Calculated properties

Q: What does r2SCAN+rVV10 give for an A15 Nb3Te(100)/chalcopyrite MgGeP2(001) junction (remark: this method failed a lab check: work of separation)?
A: The interface separation energy is 3.04 J/m2.

Task: estimate the DFT-r2SCAN result for a (1 1 1)-oriented ThCuAs2 surface (P4/nmm, no. 129).
Answer: E_vac − EF 3.9 eV

Task: estimate the r2SCAN+rVV10 result for Pm-3n V3Si(100) on P-6m2 MoP(10-10).
Answer: interface separation energy 4.17 J/m2, shortest film–substrate distance 2.41 Å and contact potential -1.24 eV

Q: What does r2SCAN+rVV10 with HSE06 band edges give for Pm-3m HoHg(100) on P-4m2 AlInP2(001) [zincblende (100)] (remark: this method failed a lab check: a barrier's change between two metals on one substrate; 4f levels left out)?
A: The n-type Schottky barrier height is 0.714 eV and the p-type Schottky barrier height is 1.47 eV.

Task: estimate the r2SCAN+rVV10 with HSE06 band edges result for hexagonal MoS2(0001) on top of monoclinic V2O5(001).
Answer: valence band offset of the film with respect to the substrate 2.53 eV and conduction band offset of the film with respect to the substrate 1.15 eV

Task: estimate the r2SCAN+rVV10 with HSE06 band edges result for Fm-3m Ag(111) on Fm-3m Rb2S(111) (remark: this method failed a lab check: a barrier's change between two metals on one substrate).
Answer: n-type Schottky barrier height 2.19 eV and p-type Schottky barrier height 0.767 eV

Task: estimate the r2SCAN+rVV10 with HSE06 band edges result for cubic CuCl(110) on top of rhombohedral B6P(10-11).
Answer: valence band offset of the film with respect to the substrate 0.421 eV and conduction band offset of the film with respect to the substrate -0.419 eV

Task: estimate the DFT-r2SCAN result for La2MgNi16 (R3m).
Answer: formation energy from the elements -0.1 eV/atom

Task: estimate the r2SCAN+rVV10 result for a rutile IrO2(110)/tetragonal PbTiO3(100) junction.
Answer: shortest film–substrate distance 1.88 Å and interface dipole barrier 1.17 eV

Task: estimate the r2SCAN+rVV10 with HSE06 band edges result for hexagonal C(0001)/trigonal SrGeTeO6(0001), fit 3 (remark: this method failed a lab check: a barrier's change between two metals on one substrate).
Answer: n-type Schottky barrier height 3.96 eV and p-type Schottky barrier height 1.29 eV

Q: What does r2SCAN+rVV10 with HSE06 band edges give for chalcopyrite MgGeP2(100) on top of hexagonal ZnO(11-20)?
A: The valence band offset of the film with respect to the substrate is 1.65 eV and the conduction band offset of the film with respect to the substrate is 1.21 eV.

Task: estimate the r2SCAN+rVV10 with HSE06 band edges result for cubic CoAl(110)/perovskite CaSnO3(001) (remark: this method failed a lab check: a barrier's change between two metals on one substrate).
Answer: n-type Schottky barrier height 0.182 eV and p-type Schottky barrier height 4.03 eV

Q: What does r2SCAN+rVV10 give for a fcc Rh(110)/L10 MnPt(110) junction?
A: The interface separation energy is 3.80 J/m2, the shortest film–substrate distance is 2.34 Å and the contact potential is 0.0382 eV.

Q: What does r2SCAN+rVV10 give for a bcc Na(100)/cubic YH2(111) junction, fit 4?
A: The interface separation energy is 0.440 J/m2, the shortest film–substrate distance is 2.37 Å and the contact potential is -0.205 eV.

Q: What does r2SCAN+rVV10 with HSE06 band edges give for tetragonal AlInP2(100) [zincblende (110)] on top of tetragonal Bi2O2Se(103)?
A: The valence band offset of the film with respect to the substrate is 0.208 eV and the conduction band offset of the film with respect to the substrate is 1.45 eV.

Task: estimate the DFT-r2SCAN result for Sr2Nb2O7 (Fd-3m).
Answer: net magnetic moment μ 0.0 μB/atom